DFT results

splitting of SiCl3CH3* into CH3* and SiCl3* on the C54-TiSi2(111) surface with silicon as the outermost layer by harmonic transition-state theory on optB88-vdW//rev-vdW-DF2 (remark: the same calculation in rev-vdW-DF2 missed its lab check on barriers) -> log10 of the forward rate constant in s⁻¹ at 200 °C -10.4, log10 of the forward rate constant in s⁻¹ at 300 °C -6.3, log10 of the forward rate constant in s⁻¹ at 400 °C -3.4, log10 of the site-normalized backward rate constant in s⁻¹ at unit coverages, 300 °C -6.8, log10 of the fraction of gas-phase collisions with the surface that lead to reaction at 300 °C -18.4
4-layer WS2 with AbA BcB CbC AcA stacking, atomic planes listed from the bottom, A/B/C for anions and a/b/c for cations by HSE06-D3(BJ) on r²SCAN+rVV10 geometries (remark: not checked against measurements) -> change in electrostatic potential from the bottom vacuum to the top vacuum 0.0 mV, out-of-plane 2D polarization (positive upward) 0.000 pC/m
dipolar dissociation (DD) channel e⁻ + NiCl(NH2) → Cl⁻ + [Ni(NH2)]⁺ + e⁻ (gas phase) by r²SCAN-D4//ωB97X-D3(BJ) (remark: not checked against measurements) -> 0 K thermochemical limit for the reaction 8.45 eV
breakdown of CH3N(CH)NH2 already adsorbed on rhodium (111) into CH3NCH* and NH2* by harmonic transition-state theory on RPBE//rev-vdW-DF2 -> log10 of the forward rate constant in s⁻¹ at 200 °C 11.6, log10 of the forward rate constant in s⁻¹ at 300 °C 12.0, log10 of the forward rate constant in s⁻¹ at 400 °C 12.2, log10 of the site-normalized backward rate constant in s⁻¹ at unit coverages, 300 °C -1.1